{"formula": "additional B atom in a-TaN", "case": "in one cell, at the highest saddle of the easiest endless path, with nearby atoms N 1.39, Ta 2.13, Ta 2.33, Ta 2.36 Å away", "xc": "r2SCAN meta-GGA", "remark": "a learned potential made the glass", "q_Bader(B) [e]": 0.07, "approx. partial volume V_B [Å³]": 6.1, "maximum host-atom displacement (N atom) [angstrom]": 1.32}
{"formula": "additional B atom in a-WSi2", "case": "in one cell, at the most stable site, with nearby atoms Si 2.20, W 2.23, Si 2.37, Si 2.37, W 2.39, W 2.41, W 2.45 Å away", "xc": "r2SCAN meta-GGA", "remark": "a most stable site has a host atom moved to another place, and a lower one may have been missed; a learned potential made the glass", "q_Bader(B) [e]": -0.79, "approx. partial volume V_B [Å³]": 6.3, "maximum host-atom displacement (W atom) [angstrom]": 2.23}
{"formula": "hexagonal boron nitride", "case": "nearest-neighbor Al_B–N_B pair, at the measured lattice, charge +2, atom: B with 3 N at 1.41 to 1.51 Å, 2.5 Å from the defect", "xc": "r2SCAN meta-GGA", "B Bader charge q (ground state) [e]": 2.21, "Bader charge difference Δq of B (defective minus pristine crystal) [e]": -0.01}
{"formula": "B interstitial in a-Hf41Si11N48", "case": "relaxed from the largest voids, site-averaged", "xc": "r2SCAN meta-GGA", "remark": "a learned potential made the glass", "atoms-in-molecules (AIM) charge on B at the saddle of the easiest diffusion jump [e]": -0.46, "Bader volume of B at the saddle point of the lowest-barrier hop [Å³]": 13.2, "μ(B) at the saddle point, lowest-barrier hop [Bohr magnetons]": 0, "nearest-neighbor distance of B at the saddle point of the lowest-barrier hop [angstrom]": 1.64}
{"formula": "B-for-Ta substitution in amorphous Ta40W35Si25", "case": "site average", "xc": "r2SCAN meta-GGA", "remark": "a learned potential made the glass", "q_Bader(B) [e]": -1.14, "volume assigned to boron by Bader partitioning of the charge density [Å³]": 12.1, "μ(B) [Bohr magnetons]": 0, "distance from B to its nearest neighbor [angstrom]": 2.14}
{"formula": "hexagonal Ti2AlN", "sg": "P63/mmc", "case": "boron interstitial migration, at the highest-energy saddle point for 3D diffusion, B coordinated by 2 N", "xc": "r2SCAN meta-GGA", "B Bader charge [e]": 0.89, "boron atomic volume V from Bader partitioning [Å³]": 4.9}
{"formula": "tetragonal Ti2CN", "sg": "I41/amd", "case": "B bound to the C vacancy, B in 6-fold Ti coordination", "xc": "r2SCAN meta-GGA", "B Bader charge [e]": -1.62, "boron atomic volume V from Bader partitioning [Å³]": 12.5}
{"formula": "hydroxylated (111)-oriented MgO slab with 13.1 bridged OH groups per nm²", "case": "B atom (bonded to 3 Cl, and to O of the surface) of intact adsorbed BCl3, θ = 1.09 nm⁻²", "xc": "r²SCAN on r²SCAN+rVV10 geometries", "remark": "a bond of the surface opens", "ground-state q_Bader(B) [e]": 2.11, "Bader charge on core-ionised B, counting the hole's positive charge [e]": 1.11, "Bader electrons gained by the adsorbate upon core-hole creation (overestimates the charge transfer)": 0.50}
{"formula": "α-gallium mononitride", "case": "nearest-neighbor B_Ga–Zn_Ga pair, charge -1, atom: B with 4 N at 1.59 to 1.70 Å, part of the defect", "xc": "r2SCAN meta-GGA", "B Bader charge q (ground state) [e]": 2.17}
{"formula": "wurtzite AlN", "sg": "P63mc", "case": "B on Al's site next to Sc on Al's site, charge 0, atom: B with 4 N at 1.62 to 1.72 Å, part of the defect", "xc": "r2SCAN meta-GGA", "B Bader charge q (ground state) [e]": 2.14}